Computed values

We ran rev-vdW-DF2 on the reaction Ru(Cp)* → Ru(cyclo[CCHCHCHCH])* + H* on Ru(0001) precovered with 3.9 N per nm² (A = 1.02 nm²) (remark: the layer rearranges into a higher form than its reference, and a lower one may exist; the search may have missed a lower arrangement of the layer) and found that its transition-state C–H bond length for the bond being broken is 1.51 angstrom, its abs(ν_imag) at the TS, rigid slab is 866 1/cm, its net adsorbate charge at the transition state from Bader analysis is 0.28 e and its ZPE correction to the forward barrier is -0.18 eV.